At the GAM level, PrAuAl [Pnma, orthorhombic] shows a total magnetic moment per atom of 0.9 μ_B/atom.
According to PBEsol, a (010) slab of Cu<sub>2</sub>HgIn<sub>2</sub>S<sub>5</sub> [Cm, monoclinic] (7.9 Å thick film) has an ionisation energy of 5.1 eV.
At the vdW-DF2 level, a (100) slab of CaRuNiGa<sub>2</sub> [I-4m2, tetragonal] (8.3 Å thick film) shows an electronic density of states near the Fermi level (within about 0.2 eV) of 0.532 states/eV per atom.
At the r2SCAN level, a (010) slab of Cd<sub>5</sub>STe<sub>4</sub> [Cm, monoclinic] (6.8 Å thick film) shows an ionisation energy of 5.6 eV.
At the r²SCAN+D3(BJ) level, a two-dimensional (2D) nanosheet of Be<sub>2</sub>H<sub>3</sub>BO<sub>5</sub> [P1, triclinic] (3-layer stack) shows a thickness d from the bottommost to the topmost atom of 15.88 Å and an average spacing between adjacent layers of 5.284 Å.
At the OFR2 level, the Ru<sub>Ti</sub> defect in TiS [P6<sub>3</sub>/mmc, hexagonal] (on 1 of 18 sublattice sites) shows an electronic density of states near the Fermi level (within about 0.4 eV) of 0.686 states/eV per atom.
At the r2SCAN level, a (010) slab of CdZn<sub>3</sub>S<sub>3</sub>Te [Cm, monoclinic] (7.9 Å thick film) shows a CBM depth below vacuum of 3.5 eV.
At the PET-OMat-S (machine-learned potential) level, Pb<sub>2</sub>Si<sub>4</sub>CGe<sub>5</sub> [R3, rhombohedral] shows a Hill shear modulus of 8.35 GPa, an E<sub>Hill</sub> of 23.83 GPa, an elastic tensor component C<sub>11</sub> of 84.30 GPa, an elastic tensor component C<sub>12</sub> of 45.41 GPa, an elastic tensor component C<sub>13</sub> of 39.04 GPa and an elastic tensor component C<sub>33</sub> of 74.54 GPa.
According to rev-vdW-DF2, Sn<sub>4</sub>S<sub>4</sub>TeSe<sub>3</sub> [Pm, monoclinic] has a spectral reflectance at 589 nm of 36.67 %, a refractive index n (λ = 589 nm) of 3.475, an optical constant k at λ = 589 nm of 1.386, a refractive index n (λ = 193 nm) of 1.401 and an optical constant k at λ = 193 nm of 2.356.
At the PBEsol level, the Si<sub>i</sub><sup>×</sup> defect in BaSi<sub>6</sub> [Cmcm, orthorhombic] (28-site supercell) (remark: doubtful: it relaxed to a cell whose proportions differ from the given one's by over 8%) shows an electronic density of states near the Fermi level (within about 0.4 eV) of 0.352 states/eV per atom.
In experiments on UOSe (P4/nmm), the ordered moment is 2.2 μB (tetragonal, for U, neutron diffraction). According to r2SCAN, UOSe [P4/nmm, tetragonal] has a largest atomic spin magnetic moment of 2.017 μ_B.
At the r2SCAN level, the V<sub>Ga</sub><sup>×</sup> defect (site 3 of 3) in Ga<sub>7</sub>Te<sub>10</sub> [R32, rhombohedral] (34-site supercell) shows a mean outward displacement of first-shell atoms from the defect site of -0.114 Å and a largest host-atom relaxation distance of 1.258 Å.
According to GAM, a vanadium dopant on a Te site (3-fold site) in GeAs<sub>2</sub>Te<sub>4</sub> [R-3m, rhombohedral] (on 1 of 16 sublattice sites) (remark: doubtful: the moment doesn't fit the electron count, so bands are partly filled on this k-mesh) has a total magnetization of the cell of 2.611 μ_B and a largest atomic spin magnetic moment of 2.462 μ_B.
At the r2SCAN level, a neutral Ar interstitial in LaNiO6At [P312] (27-atom cell) shows a calculated highest occupied to lowest unoccupied eigenvalue gap of 0.532 eV.
At the HISS level, the Y<sub>La</sub> defect (13-fold site) in La<sub>6</sub>CoTe<sub>2</sub> [P31m, trigonal] (on 1 of 18 sublattice sites) shows an electronic density of states near the Fermi level (within about 0.4 eV) of 0.794 states/eV per atom.
According to PBEsol, Fe<sub>4</sub>CoPd<sub>2</sub>Ni [P4mm, tetragonal] has a S-wave velocity of the polycrystalline material of 2.960 km/s and a Debye temperature from elastic wave velocities of 430.3 K.
At the r2SCAN level, a neutral Sc vacancy (14-fold site) in Sc4IrCu2Zn [R-3m] (32-atom cell) shows a mean outward displacement of first-shell atoms from the defect site of -0.004 Å and a largest host-atom relaxation distance of 0.179 Å.
At the r²SCAN+rVV10 level, a two-dimensional (2D) nanosheet of InSeF [C2/m, monoclinic] (1L) shows an ionisation energy of 6.4 eV.
As measured, ScN (Fm-3m) has a Debye temperature of 721 K. At the r2SCAN level, zinc-blende ScN [F-43m, cubic] shows an isotropic aggregate V<sub>P</sub> of 7.946 km/s, a S-wave velocity of the polycrystalline material of 3.769 km/s and a Debye temperature from elastic wave velocities of 518.2 K.
At the HSE12 level, a (100) slab of SrO<sub>3</sub> [Aea2, orthorhombic] (17.6 Å thick film) (remark: doubtful: it includes the strain energy of another functional's geometry) shows an E<sub>surf</sub> of 0.5 J/m^2.
According to r2SCAN, a (001) slab of AgCu<sub>3</sub>In [P-1, triclinic] (12.1 Å thick film) has a work function of 4.4 eV.
According to MACE-MPA-0 (machine-learned potential), Ti<sub>4</sub>CuZn [P4/mmm, tetragonal] has an elastic tensor component C<sub>44</sub> of 84.59 GPa, a Poisson's ratio (Hill) of 0.332, an isotropic aggregate V<sub>P</sub> of 5.761 km/s, a S-wave velocity of the polycrystalline material of 2.889 km/s and a Debye temperature from elastic wave velocities of 384.7 K.
According to HSE06, Fr<sub>4</sub>Mg<sub>2</sub>SeS<sub>3</sub> [Cm, monoclinic] has a formation energy referenced to the Ibam phases of Fr<sub>2</sub>MgS<sub>2</sub> and Fr<sub>2</sub>MgSe<sub>2</sub> of 1.091 meV/atom.
According to LDA, ZnHgGe<sub>2</sub>P<sub>2</sub>As<sub>2</sub> [P1, triclinic] has a formation energy of 0.0 eV per atom.